DFT results

C9H16O5Si2 [#15] by r2SCAN+rVV10 shifted to the HSE06 gap => real part of the refractive index at 589 nm with the electric field 22° off the a axis 1.58, refractive index (589 nm, 36° from c) 1.61, refractive index along the b axis at 589 nm 1.63
NaRu(CO3)2 [#148] by r2SCAN shifted to the HSE06 gap => ordinary-ray index of refraction at a wavelength of 589 nm 2.15, index of refraction for c-polarized light (589 nm) 1.69
CaBiTaO6 [#163] by r2SCAN shifted to the HSE06 gap => ordinary-ray index of refraction at a wavelength of 589 nm 2.26, index of refraction for c-polarized light (589 nm) 1.98
RbPbScBr6 [#163] by r2SCAN+rVV10 shifted to the HSE06 gap => ordinary-ray index of refraction at a wavelength of 589 nm 1.97, index of refraction for c-polarized light (589 nm) 1.89
Sr3ZrSi2O9 [#14] by r2SCAN shifted to the HSE06 gap => refractive index along the b axis at 589 nm 1.74, refractive index (589 nm, 31° from c) 1.75, real part of the refractive index at 589 nm with the electric field 30° off the a axis 1.76
TlInP2S7 [C2] by r2SCAN+rVV10 shifted to the HSE06 gap => refractive index n for 589 nm light polarised almost normal to the a–b plane 2.47, refractive index along the b axis at 589 nm 2.49, real part of the refractive index at 589 nm with the electric field 4° off the a axis 2.56
RbBiP2S6 [#4] by r2SCAN shifted to the HSE06 gap+SOC => real part of the refractive index at 589 nm with the electric field 21° off the a axis 2.77, refractive index along the b axis at 589 nm 2.82, refractive index (589 nm, 24° from c) 2.84
Ra2AcRuO6 [#12] by r2SCAN shifted to the HSE06 gap => refractive index along the b axis at 589 nm 2.32, index of refraction for c-polarized light (589 nm) 2.32, n(589 nm) for E ⊥ bc 2.35
Li2SrNpF8 [#5] by r2SCAN shifted to the HSE06 gap => refractive index (589 nm, 11° from c) 1.50, real part of the refractive index at 589 nm with the electric field 33° off the a axis 1.51, refractive index along the b axis at 589 nm 1.53
PaHCl6 [P-1] by r2SCAN+rVV10 shifted to the HSE06 gap => real part of the refractive index at 589 nm with the electric field 27° off the a axis 1.78, refractive index (589 nm, 26° from c) 1.90, principal refractive index at 589 nm (51° from b) 1.99
K2TlAlO4 [#82] by r2SCAN shifted to the HSE06 gap => ordinary-ray index of refraction at a wavelength of 589 nm 1.88, index of refraction for c-polarized light (589 nm) 1.82
GeSbSe [#12] by r2SCAN+rVV10 shifted to the HSE06 gap => refractive index along the b axis at 589 nm 3.79, refractive index (589 nm, 8° from c) 4.24, refractive index at 589 nm nearly parallel to a* 4.45
FeAs2O6 [#12] by r2SCAN+U shifted to the HSE06 gap => refractive index (589 nm, 11° from c) 1.94, refractive index along the b axis at 589 nm 2.02, real part of the refractive index at 589 nm with the electric field 11° off the a axis 2.02
C6H5CuN4O2S [#14] by r2SCAN+rVV10 shifted to the HSE06 gap => refractive index (589 nm, 39° from c) 1.83, refractive index along the b axis at 589 nm 2.03, real part of the refractive index at 589 nm with the electric field 21° off the a axis 2.58
NaAc(SO4)2 [#2] by r2SCAN shifted to the HSE06 gap => refractive index (589 nm, 26° from c) 1.65, principal refractive index at 589 nm (35° from b) 1.66, real part of the refractive index at 589 nm with the electric field 10° off the a axis 1.68
AgGaTe3 [#15] by r2SCAN+rVV10 shifted to the HSE06 gap => real part of the refractive index at 589 nm with the electric field 4° off the a axis 2.31, refractive index along the b axis at 589 nm 3.15, refractive index n for 589 nm light polarised almost normal to the a–b plane 3.96
Ca2CoSbO6 [#11] by r2SCAN+U shifted to the HSE06 gap => refractive index (589 nm, 34° from c) 2.08, real part of the refractive index at 589 nm with the electric field 34° off the a axis 2.08, refractive index along the b axis at 589 nm 2.43
KAgPu2S4 [#63] by r2SCAN shifted to the HSE06 gap => index of refraction along a at a wavelength of 589 nm 2.32, refractive index along the b axis at 589 nm 2.43, index of refraction for c-polarized light (589 nm) 2.68
SrCa2Sc6O12 [#147] by r2SCAN shifted to the HSE06 gap => ordinary-ray index of refraction at a wavelength of 589 nm 2.00, index of refraction for c-polarized light (589 nm) 2.04
AgCd2GaTe4 [#121] by r2SCAN+rVV10 shifted to the HSE06 gap => ordinary-ray index of refraction at a wavelength of 589 nm 3.28, index of refraction for c-polarized light (589 nm) 3.22
Sr2SeS [#160] by r2SCAN+rVV10 shifted to the HSE06 gap => ordinary-ray index of refraction at a wavelength of 589 nm 2.20, index of refraction for c-polarized light (589 nm) 2.27
Tl3UNp2Te6 [#12] by r2SCAN+rVV10 shifted to the HSE06 gap => refractive index n for 589 nm light polarised almost normal to the a–b plane 3.19, refractive index along the b axis at 589 nm 3.39, real part of the refractive index at 589 nm with the electric field 8° off the a axis 3.63
Rb4Ag2SbP [#38] by r2SCAN+rVV10 shifted to the HSE06 gap => index of refraction along a at a wavelength of 589 nm 3.24, refractive index along the b axis at 589 nm 2.63, index of refraction for c-polarized light (589 nm) 3.25
Cs2PbZn2Te4 [#12] by r2SCAN+rVV10 shifted to the HSE06 gap => refractive index n for 589 nm light polarised almost normal to the a–b plane 2.86, refractive index along the b axis at 589 nm 3.05, real part of the refractive index at 589 nm with the electric field 5° off the a axis 3.22
AcAgMo2O8 [#164] by r2SCAN shifted to the HSE06 gap => ordinary-ray index of refraction at a wavelength of 589 nm 1.92, index of refraction for c-polarized light (589 nm) 1.95
Ca3As4 [Fdd2] by r2SCAN+rVV10 shifted to the HSE06 gap => index of refraction along a at a wavelength of 589 nm 4.73, refractive index along the b axis at 589 nm 3.40, index of refraction for c-polarized light (589 nm) 3.41
Hg3ZrS2Cl6 [#164] by r2SCAN+rVV10 shifted to the HSE06 gap => ordinary-ray index of refraction at a wavelength of 589 nm 2.18, index of refraction for c-polarized light (589 nm) 2.11
Cu2In2SiS6 [#9] by r2SCAN shifted to the HSE06 gap => refractive index along the b axis at 589 nm 2.84, index of refraction along a at a wavelength of 589 nm 2.85, refractive index at 589 nm normal to the ab plane 2.86
Ba3PbCl4F4 [P4mm] by r2SCAN shifted to the HSE06 gap => ordinary-ray index of refraction at a wavelength of 589 nm 1.82, index of refraction for c-polarized light (589 nm) 1.80
GaZrMoO6 [#102] by r2SCAN+U shifted to the HSE06 gap => ordinary-ray index of refraction at a wavelength of 589 nm 2.50, index of refraction for c-polarized light (589 nm) 2.53
RbHoSeS [#160] by r2SCAN+rVV10 shifted to the HSE06 gap => ordinary-ray index of refraction at a wavelength of 589 nm 2.37, index of refraction for c-polarized light (589 nm) 2.24
Ba3Th2ZrAs6 [#12] by r2SCAN+rVV10 shifted to the HSE06 gap => refractive index (589 nm, 30° from c) 2.93, real part of the refractive index at 589 nm with the electric field 11° off the a axis 3.45, refractive index along the b axis at 589 nm 3.57